{"compound": "the reaction CH2CCHCCH* + O* → CHCCHCCH* + OH* on Mo(321)", "method": "harmonic transition-state theory on RPBE//rev-vdW-DF2", "log10 k_fwd (s⁻¹ per site, unit coverages) at 200 °C": 1.8, "log10 k_fwd (s⁻¹ per site, unit coverages) at 300 °C": 3.7, "log10 k_fwd (s⁻¹ per site, unit coverages) at 400 °C": 5.0, "log10 of the reverse rate coefficient in s⁻¹ per surface site at 300 °C, for unit coverages of the reacting species": 6.2}
{"compound": "the reaction cyclo[CH(SiCl)CHCHCHCH]* → cyclo[CH(Si)CHCHCHCH]* + Cl* on Mo/Si-terminated tetragonal MoSi2(110)", "method": "harmonic transition-state theory on RPBE//rev-vdW-DF2", "remark": "the saddle is mainly another motion than the bond's breaking", "decadic logarithm of the forward rate coefficient in s⁻¹ at 200 °C": 8.2, "decadic logarithm of the forward rate coefficient in s⁻¹ at 300 °C": 9.2, "decadic logarithm of the forward rate coefficient in s⁻¹ at 400 °C": 9.9, "log10 of the reverse rate coefficient in s⁻¹ per surface site at 300 °C, for unit coverages of the reacting species": 7.7}
{"compound": "reaction hfac* → CHC(CF3)O* + CF3CO* on Ru(0001)", "system": "hfac: hexafluoroacetylacetonate", "method": "harmonic transition-state theory on r2SCAN+rVV10//rev-vdW-DF2", "remark": "the same calculation in rev-vdW-DF2 missed its lab check on barriers", "decadic logarithm of the forward rate coefficient in s⁻¹ at 200 °C": 5.5, "decadic logarithm of the forward rate coefficient in s⁻¹ at 300 °C": 7.0, "decadic logarithm of the forward rate coefficient in s⁻¹ at 400 °C": 8.0, "log10 of the reverse rate coefficient in s⁻¹ per surface site at 300 °C, for unit coverages of the reacting species": 6.1}
{"compound": "formation of B* and Me-amd* from BN(C(CH3)(NCH3))(CH3)* on the (111) facet of Ir", "system": "Me-amd: N,N'-dimethylacetamidinate", "method": "harmonic transition-state theory on rev-vdW-DF2", "remark": "this method missed its lab check on barriers", "decadic logarithm of the forward rate coefficient in s⁻¹ at 200 °C": -2.5, "decadic logarithm of the forward rate coefficient in s⁻¹ at 300 °C": 0.1, "decadic logarithm of the forward rate coefficient in s⁻¹ at 400 °C": 2.0, "log10 of the reverse rate coefficient in s⁻¹ per surface site at 300 °C, for unit coverages of the reacting species": 7.4}
{"compound": "SiHI* → SiI* + H* on the Si-terminated Mo3Si(110) surface", "method": "harmonic transition-state theory on RPBE//rev-vdW-DF2", "decadic logarithm of the forward rate coefficient in s⁻¹ at 200 °C": 11.8, "decadic logarithm of the forward rate coefficient in s⁻¹ at 300 °C": 12.0, "decadic logarithm of the forward rate coefficient in s⁻¹ at 400 °C": 12.2}
{"compound": "reaction Rh(acac)(CO)2* → Rh(acac)(CO)* + CO* on Rh(111) precovered with 6.4 CH3 per nm²", "system": "1.57 nm² cell, acac: acetylacetonate", "method": "harmonic transition-state theory on r2SCAN+rVV10//rev-vdW-DF2", "remark": "the same calculation in rev-vdW-DF2 missed its lab check on clean surfaces' barriers; the slab's lower magnetic state isn't used; may be too fast, as any rise to the separated fragments isn't counted", "decadic logarithm of the forward rate coefficient in s⁻¹ at 200 °C": 10.7, "decadic logarithm of the forward rate coefficient in s⁻¹ at 300 °C": 11.1, "decadic logarithm of the forward rate coefficient in s⁻¹ at 400 °C": 11.3, "common logarithm of the reaction probability per surface collision from the gas phase at 300 °C, layer blocking not included": 0.0}
{"compound": "the reaction Ta(NH2)F3* → Ta(NH)F3* + H* on N-terminated ε-TaN(10-11)", "method": "harmonic transition-state theory on r2SCAN+rVV10//rev-vdW-DF2", "remark": "the same calculation in rev-vdW-DF2 missed its lab check on barriers", "decadic logarithm of the forward rate coefficient in s⁻¹ at 200 °C": 2.6, "decadic logarithm of the forward rate coefficient in s⁻¹ at 300 °C": 4.4, "decadic logarithm of the forward rate coefficient in s⁻¹ at 400 °C": 5.7, "log10 of the reverse rate coefficient in s⁻¹ per surface site at 300 °C, for unit coverages of the reacting species": -6.3}
{"compound": "the reaction CHCH2OH* → CCH2OH* + H* on Co(0001)", "method": "harmonic transition-state theory on RPBE//rev-vdW-DF2", "decadic logarithm of the forward rate coefficient in s⁻¹ at 200 °C": 12.4, "decadic logarithm of the forward rate coefficient in s⁻¹ at 300 °C": 12.6, "decadic logarithm of the forward rate coefficient in s⁻¹ at 400 °C": 12.8, "log10 of the reverse rate coefficient in s⁻¹ per surface site at 300 °C, for unit coverages of the reacting species": 7.4}